Computed values

Within AM05, CsKNaLuF6 (#82) (remark: doubtful: it includes the strain energy of another functional's geometry) is found to have a mixing energy relative to K2NaLuF6 and Cs2NaLuF6 in the I4/m structure of 7.725 meV atom⁻¹.